Calculated properties

intermetallic Hf2ReZn (space group #225)
functional: the bands' velocities (r2SCAN, with PBEsol's spin-orbit correction)
Drude plasma energy at the r2SCAN level, with any correction for the spin-orbit interaction: 3.29 eV

zirconium tin germanide (ZrSnGe) (space group #63)
functional: the bands' velocities (r2SCAN, with PBEsol's spin-orbit correction)
Drude plasma energy at the r2SCAN level, with any correction for the spin-orbit interaction: 3.39 eV

scandium tin antimonide (Sc3SnSb2) (space group #63), spin-orbit: if heavy
functional: the bands' velocities (r2SCAN, with PBEsol's spin-orbit correction)
Drude plasma energy at the r2SCAN level, with any correction for the spin-orbit interaction: 2.08 eV

hafnium platinum antimonide (Hf6PtSb2) (space group #189)
functional: the bands' velocities (r2SCAN, with PBEsol's spin-orbit correction)
Drude plasma energy at the r2SCAN level, with any correction for the spin-orbit interaction: 3.39 eV

palladium lead antimonide (Pd3Pb2Sb) (space group #194), spin-orbit: if heavy
functional: the bands' velocities (r2SCAN, with PBEsol's spin-orbit correction)
Drude plasma energy at the r2SCAN level, with any correction for the spin-orbit interaction: 5.35 eV

sodium hafnium telluride (NaHf3Te6) (space group #164)
functional: the bands' velocities (r2SCAN, with PBEsol's spin-orbit correction)
Drude plasma energy at the r2SCAN level, with any correction for the spin-orbit interaction: 2.41 eV

hafnium palladium silicide (Hf3Pd4Si4) (space group #71)
functional: the bands' velocities (r2SCAN, with PBEsol's spin-orbit correction)
Drude plasma energy at the r2SCAN level, with any correction for the spin-orbit interaction: 1.78 eV

intermetallic Ba2Pt3 (space group #64)
functional: the bands' velocities (r2SCAN, with PBEsol's spin-orbit correction)
Drude plasma energy at the r2SCAN level, with any correction for the spin-orbit interaction: 2.19 eV

thorium hafnium nitride (ThHfN2) (space group #166)
functional: the bands' velocities (r2SCAN, with PBEsol's spin-orbit correction)
Drude plasma energy at the r2SCAN level, with any correction for the spin-orbit interaction: 4.81 eV

Y3Sb2Te (space group #164)
functional: the bands' velocities (r2SCAN, with PBEsol's spin-orbit correction)
Drude plasma energy at the r2SCAN level, with any correction for the spin-orbit interaction: 3.69 eV

mitrofanovite Pt3Te4 (space group R-3m)
functional: the bands' velocities (r2SCAN, with PBEsol's spin-orbit correction)
Drude plasma energy at the r2SCAN level, with any correction for the spin-orbit interaction: 3.77 eV

intermetallic Hf4RhHg (space group #123)
functional: the bands' velocities (r2SCAN, with PBEsol's spin-orbit correction)
Drude plasma energy at the r2SCAN level, with any correction for the spin-orbit interaction: 3.70 eV

intermetallic Rh7Sn (space group #123)
functional: the bands' velocities (r2SCAN, with PBEsol's spin-orbit correction)
Drude plasma energy at the r2SCAN level, with any correction for the spin-orbit interaction: 4.28 eV

thallium tin selenide (TlSn2Se3) (space group #164), spin-orbit: if heavy
functional: the bands' velocities (r2SCAN, with PBEsol's spin-orbit correction)
Drude plasma energy at the r2SCAN level, with any correction for the spin-orbit interaction: 3.53 eV

CaMgAu (space group Pnma)
functional: the bands' velocities (r2SCAN, with PBEsol's spin-orbit correction)
Drude plasma energy at the r2SCAN level, with any correction for the spin-orbit interaction: 4.05 eV

strontium copper antimonide (Sr3Cu4Sb4) (space group #12)
functional: the bands' velocities (r2SCAN, with PBEsol's spin-orbit correction)
Drude plasma energy at the r2SCAN level, with any correction for the spin-orbit interaction: 1.93 eV

La4ThSb5 (space group I4/m)
functional: the bands' velocities (r2SCAN, with PBEsol's spin-orbit correction)
Drude plasma energy at the r2SCAN level, with any correction for the spin-orbit interaction: 2.70 eV

intermetallic ZrCuSn (space group #62)
functional: the bands' velocities (r2SCAN, with PBEsol's spin-orbit correction)
Drude plasma energy at the r2SCAN level, with any correction for the spin-orbit interaction: 3.18 eV

hafnium silicide (Hf2Si) (space group #140)
functional: the bands' velocities (r2SCAN, with PBEsol's spin-orbit correction)
Drude plasma energy at the r2SCAN level, with any correction for the spin-orbit interaction: 3.47 eV

intermetallic ThPdAl3 (space group #107)
functional: the bands' velocities (r2SCAN, with PBEsol's spin-orbit correction)
Drude plasma energy at the r2SCAN level, with any correction for the spin-orbit interaction: 3.99 eV

Ta3W2Os (space group P-3m1), spin-orbit: if heavy
functional: the bands' velocities (r2SCAN, with PBEsol's spin-orbit correction)
Drude plasma energy at the r2SCAN level, with any correction for the spin-orbit interaction: 5.10 eV

ScRe2 (space group Fd-3m)
functional: the bands' velocities (r2SCAN, with PBEsol's spin-orbit correction)
Drude plasma energy at the r2SCAN level, with any correction for the spin-orbit interaction: 5.20 eV

intermetallic TcIr (space group #187)
functional: the bands' velocities (r2SCAN, with PBEsol's spin-orbit correction)
Drude plasma energy at the r2SCAN level, with any correction for the spin-orbit interaction: 7.73 eV

intermetallic TaNb12In3 (space group #47)
functional: the bands' velocities (r2SCAN, with PBEsol's spin-orbit correction)
Drude plasma energy at the r2SCAN level, with any correction for the spin-orbit interaction: 2.73 eV

intermetallic Ca2YAu3 (space group #63), spin-orbit: if heavy
functional: the bands' velocities (r2SCAN, with PBEsol's spin-orbit correction)
Drude plasma energy at the r2SCAN level, with any correction for the spin-orbit interaction: 3.47 eV

zirconium antimonide (Zr2Sb) (space group #139)
functional: the bands' velocities (r2SCAN, with PBEsol's spin-orbit correction)
Drude plasma energy at the r2SCAN level, with any correction for the spin-orbit interaction: 3.60 eV

La5GeTe4 (space group I4/m)
functional: the bands' velocities (r2SCAN, with PBEsol's spin-orbit correction)
Drude plasma energy at the r2SCAN level, with any correction for the spin-orbit interaction: 3.83 eV

CsCl-type HfOs
functional: the bands' velocities (r2SCAN, with PBEsol's spin-orbit correction)
Drude plasma energy at the r2SCAN level, with any correction for the spin-orbit interaction: 3.71 eV

Sc3Te2Se2 (space group #12)
functional: the bands' velocities (r2SCAN, with PBEsol's spin-orbit correction)
Drude plasma energy at the r2SCAN level, with any correction for the spin-orbit interaction: 2.87 eV

ordered Hf0.8Zr0.2C (space group #87)
functional: the bands' velocities (r2SCAN, with PBEsol's spin-orbit correction)
Drude plasma energy at the r2SCAN level, with any correction for the spin-orbit interaction: 3.34 eV

LiSn2Te3 (space group Immm)
functional: the bands' velocities (r2SCAN, with PBEsol's spin-orbit correction)
Drude plasma energy at the r2SCAN level, with any correction for the spin-orbit interaction: 3.30 eV

lutetium niobium boride (LuNb2B4) (space group #71)
functional: the bands' velocities (r2SCAN, with PBEsol's spin-orbit correction)
Drude plasma energy at the r2SCAN level, with any correction for the spin-orbit interaction: 4.55 eV